| compound | symmetry | method | remark | energy of mixing from Sb and Ge in the R-3m structure [meV/atom] |
|---|---|---|---|---|
| Ge5Sb3 | Pm-3m | DFT-PBEsol | doubtful: the cell and its end members may not have kept one structure | 28.35 |